Task: estimate the r2SCAN ΔSCF result for a Ti atom (bonded to 5 N at 2.06 to 2.12 Å; 2.2 Å from the defect's centre; 2.1 Å into the electrode from the electrode's outer plane) at an N vacancy (4.2 Å into the electrode from the electrode's outer plane) in a stack of monoclinic HfO2(010) between TiN(001) electrodes (remark: atoms' shifts narrowly missed their lab check; one small model of the interface; the stack has a lower, rebuilt form).
Answer: defect-induced shift in the Ti 2p binding energy of the same atom -0.19 eV